DFT results

When a fluorine-on-carbon substitution paired with a boron-on-silicon substitution in 4H-silicon carbide (4H polytype, charge +1, spin 1/2, on the hexagonal site of Si and the quasi-cubic site of C, about C1 symmetry, nucleus: F with 2 Si at 1.83 to 1.85 Å, part of the defect, 2.57 Å from the atom with the most spin) is calculated with hybrid DFT (HSE06) (remark: this charge is never the stable one; in a test radical the isotropic part was over 25% off the all-electron value), the ¹⁹F principal hyperfine coupling constant (smallest in magnitude) is 1398 MHz, the principal fluorine-19 hyperfine coupling of intermediate magnitude is 1405 MHz, the principal value of A(¹⁹F) with the largest magnitude is 1555 MHz and the AFC^core(¹⁹F) is -3.28 MHz.

We ran hybrid DFT (HSE06) on a manganese-on-gallium substitution paired with a fluorine-on-nitrogen substitution in gallium(III) nitride (charge +2, spin 2, about Cs symmetry, nucleus: F with 3 Ga at 2.17 to 2.22 Å and 1 Mn at 2.29 Å, part of the defect, 2.29 Å from the atom with the most spin) (remark: in a test radical the isotropic part was over 25% off the all-electron value) and found that its ¹⁹F principal hyperfine coupling constant (smallest in magnitude) is 57.0 MHz, its principal fluorine-19 hyperfine coupling of intermediate magnitude is 61.1 MHz, its principal value of A(¹⁹F) with the largest magnitude is 100 MHz and its AFC^core(¹⁹F) is -8.76 MHz.

We ran hybrid DFT (HSE06) on F on O's site next to Si on Hf's site in HfSiO4 (I41/amd) (charge +2, spin 1/2, about C1 symmetry, nucleus: F with 1 Si at 1.64 Å and 1 Hf at 2.47 Å, part of the defect, 2.82 Å from the atom with the most spin) (remark: in a test radical the isotropic part was over 25% off the all-electron value) and found that its ¹⁹F principal hyperfine coupling constant (smallest in magnitude) is -3.03 MHz, its principal fluorine-19 hyperfine coupling of intermediate magnitude is -11.0 MHz, its principal value of A(¹⁹F) with the largest magnitude is -11.4 MHz and its AFC^core(¹⁹F) is -0.12 MHz.

We ran hybrid DFT (HSE06) on an yttrium-on-hafnium substitution paired with a fluorine-on-oxygen substitution in o-hafnium dioxide (Pca2₁, No. 29) (charge -1, spin 1/2, on the O site with 3 Hf at a mean 2.10 Å, about C1 symmetry, nucleus: F with 2 Hf at 2.16 to 2.20 Å and 1 Y at 2.36 Å, part of the defect, 2.16 Å from the atom with the most spin) (remark: this charge is never the stable one; the electron may be partly the host's own; in a test radical the isotropic part was over 25% off the all-electron value) and found that its ¹⁹F principal hyperfine coupling constant (smallest in magnitude) is 3.49 MHz, its principal fluorine-19 hyperfine coupling of intermediate magnitude is -6.92 MHz, its principal value of A(¹⁹F) with the largest magnitude is -8.50 MHz and its AFC^core(¹⁹F) is -0.50 MHz.